Simulation summary

Q: What does r²SCAN+rVV10 give for the etch step *TaOCl2 + *Cl → TaOCl3(g) (the Ta is an adatom, and takes Cl from the terrace) on Ta(110) + 0.8 Cl nm⁻² (terrace) (surface area of 1.23 nm² per cell)?
A: The Ta-Cl distance at the transition state (a bond that the reaction forms) is 3.12 Å and the lower bound on the transition state's imaginary frequency is 65 cm-1.